Ta3WCu4Al4 (space group Cm), Ti substituting for Ta (next to 7 Al, 5 Cu, 1 Ta and 3 W), 1 in 9 by r²SCAN+SOC (remark: doubtful: it includes the strain energy of another functional's geometry) → substitution energy 0.1 eV
Sr-Ca-Ga compound SrCa2Ga2 (space group I4/mmm), Ta_Sr defect, 1 in every 5 substituted by PBEsol → substitution energy 3.5 eV
hafnium zirconium tantalum nitride (HfZr2Ta3N6) (space group P3m1), Ru_Ta defect (site 1 of 3), 1 in every 12 substituted by r2SCAN → substitution energy 3.9 eV
Ca3Cu3Zn8 (space group C2/m), Mg substituting for Zn (5-fold site), 1 in 16 by HSE06 → substitution energy 0.3 eV
Ti5Mo3C2N2 (space group C2), P_C defect (next to 3 Mo and 3 Ti), 1 in every 6 substituted by PET-OMAD-S (machine-learned potential) → substitution energy 1.7 eV
Zr2V3Cr (space group R-3m), Ta substituting for V, 1 in 12 by HSE06 → substitution energy 0.1 eV
Ca2MgZn4Al3 (space group C222), Si substituting for Al (5-fold site), 1 in 9 by HSE06 (remark: doubtful: it includes the strain energy of another functional's geometry) → substitution energy -0.3 eV
Hf-Zr-Al compound HfZrAl4 (space group F-43m), W_Zr defect, 1 in every 4 substituted by r2SCAN → substitution energy 2.3 eV
ilmenite-type zinc metasilicate (space group R-3), Se_Zn defect, 1 in every 8 substituted by r²SCAN+rVV10 → substitution energy 6.2 eV
Ge3Sb2SeTe5 (space group P1), Al_Ge defect (site 2 of 3), 1 in every 9 substituted by HSE06 (remark: doubtful: it includes the strain energy of another functional's geometry) → substitution energy -0.5 eV
BaZrAs2O8 (space group P-3), Sb substituting for As, 1 in 6 by MACE-MPA-0 (machine-learned potential) → substitution energy 0.9 eV
Ca-Mg-Cu compound Ca2MgCu2 (space group P-3m1), Pb_Mg defect, 1 in every 6 substituted by GAM (remark: doubtful: it relaxed to a cell whose proportions differ from the given one's by over 8%) → substitution energy 0.3 eV
MgCu2-type terbium dialuminide, In_Al defect, 1 in every 16 substituted by PET-OMat-S (machine-learned potential) → substitution energy 0.4 eV
two-layer pseudowollastonite (calcium metasilicate), Ba_Ca defect (site 2 of 2), 1 in every 6 substituted by LDA (remark: doubtful: it includes the strain energy of another functional's geometry) → substitution energy 0.7 eV
lanthanum stannate pyrochlore, Cu_Sn defect, 1 in every 8 substituted by r2SCAN → substitution energy 6.1 eV
potassium sodium indium bromide (K2NaInBr4) (space group P2/m), Tl_In defect, 1 in every 4 substituted by r2SCAN → substitution energy -0.5 eV